{"formula": "Tl2PbCaSe2Br2", "sg": "R3m, no. 160", "case": "superlattice with a 1 + 1 repeat", "xc": "rev-vdW-DF2", "average electron effective mass [m0]": 0.53}